Calculated properties

Q: What does DFT (PBE) give for TiFe2C [Fm-3m]?
A: The calculated Eg is 0.00 eV.

Task: estimate the HSE06@PBE result for Ca2Mg4AsBi3 [Cm] (+1.2% uniaxial strain along [001]).
Answer: calculated Eg 0.95 eV